Simulation summary

1. Sb4S3Se3 (Pmc21), sheet, 1 layer: r2SCAN+D3(BJ) hole effective mass mh* harmonically averaged over directions 0.331 m_0
2. monoclinic Ga3InP3As (Pm): MS2 hole effective mass mh* harmonically averaged over directions 0.230 m_0
3. rhombohedral VCu3SSe3 (R3m): DFT (LDA) hole effective mass mh* harmonically averaged over directions 0.587 m_0
4. Li2PtO3 (C2/m): hybrid DFT (HSE06) (remark: doubtful) hole effective mass mh* harmonically averaged over directions 1.907 m_0
5. monoclinic CdLiCsO2 (C2/m): mBJ (remark: doubtful) hole effective mass mh* harmonically averaged over directions 2.490 m_0
6. orthorhombic AgYTeS (Cmm2): DFT (r2SCAN) hole effective mass mh* harmonically averaged over directions 0.498 m_0, ΔH_mix relative to YAgS2 (P-421m) and YAgTe2 (P-421m) 27.22 meV atom⁻¹
7. trigonal Y2CI2 (P-3m1), 2D slab, 1-layer: rVV10 hole effective mass mh* harmonically averaged over directions 0.350 m_0
8. orthorhombic SnAgScS4 (Imma): hybrid DFT (HSE06) hole effective mass mh* harmonically averaged over directions 0.591 m_0